Formula  System  Method  Remark  Result
amorphous La73Y18Ba9 oxide  -  r2SCAN+rVV10  a learned potential made the glass  harmonic heat capacity (100 K) 0.181 J/(g K); harmonic heat capacity (150 K) 0.252 J/(g K); harmonic heat capacity (200 K) 0.297 J/(g K); harmonic heat capacity (250 K) 0.326 J/(g K); harmonic heat capacity (300 K) 0.345 J/(g K); harmonic heat capacity (400 K) 0.366 J/(g K)
amorphous Zr60Mg40 oxide  -  r2SCAN+rVV10  a learned potential made the glass  density 4.81 g/cm³
melt-quenched amorphous tellurium-oxygen (33.3 at.% Te and 66.7 at.% O)  Ti dopant on a Te site (Ti_Te), averaged over sites  DFT-HSE06  this method missed its lab check; a learned potential made the glass; only 2 of 6 sites gave a value  vertical level above valence band (charge -2 to -1) 0.76 eV; vertical level below conduction band (charge -2 to -1) 3.17 eV
melt-quenched amorphous indium zinc tin oxide (In₀.₃₉Zn₀.₃₆Sn₀.₂₅O₁.₄₄₅)  -  r2SCAN+rVV10  a learned potential made the glass  harmonic heat capacity (500 K) 0.458 J/(g K); harmonic heat capacity (600 K) 0.471 J/(g K)
melt-quenched amorphous Hf₀.₅₁Nb₀.₂₈Si₀.₁₆Al₀.₀₅Ox  -  r2SCAN+rVV10  a learned potential made the glass  density 6.374 g/cm³; Young's modulus 105.160 GPa; mean coordination of the cations 5.638; mean bond length 1.999 Å; formation energy -3.298 eV/atom
melt-quenched amorphous Ge–Si–Sb–Se (12 at.% Ge, 28 at.% Si, 14 at.% Sb and 46 at.% Se)  -  DFT-r2SCAN  a learned potential made the glass  static dielectric constant 11.021
melt-quenched amorphous Sn₀.₅₉Al₀.₂₅Ga₀.₁₆Ox  -  r2SCAN+rVV10  a learned potential made the glass  density 5.814 g/cm³; Young's modulus 135.672 GPa; mean coordination of the cations 5.402; mean bond length 1.989 Å; formation energy -2.102 eV/atom
amorphous In88Ge12 oxide  -  DFT-r2SCAN  a learned potential made the glass  static dielectric constant 14.428